DFT results

We ran DFT-r2SCAN on In3AlNSb3 (Amm2) and found that its lowest optical phonon frequency at Γ (imaginary shown as negative) is 37.54 1/cm.
When monoclinic Sn2ZrS4Se2 (#8) (biaxial ε∥ = -0.75%, (010) plane) is calculated with r2SCAN+D3(BJ), the lowest optical phonon frequency at Γ (imaginary shown as negative) is 41.12 1/cm.
When rhombohedral Hg3S2Se (#160) is calculated with SevenNet-0 (machine-learned potential), the lowest optical phonon frequency at Γ (imaginary shown as negative) is 20.05 1/cm.
We ran r2SCAN+D3(BJ) on monoclinic InSbS4 (#10) (uniaxial strain ε = -1.5% along [010]) and found that its lowest optical phonon frequency at Γ (imaginary shown as negative) is 73.09 1/cm.